Simulation summary

Q: What does r2SCAN+U+rVV10 give for AlVCl6 in C2/c?
A: The largest spin moment within a sphere is 1.74 μB.

Task: estimate the r2SCAN+rVV10 shifted to the HSE06 gap result for CsMg4SbAs2 in P4/mmm.
Answer: computed onset above band gap 0.19 eV, onset of direct absorption at 10 per μm 3.12 eV, direct absorption at 589 nm 1.5 per μm and efficiency of an ideal solar cell 0.5 μm thick by direct absorption 20.9 %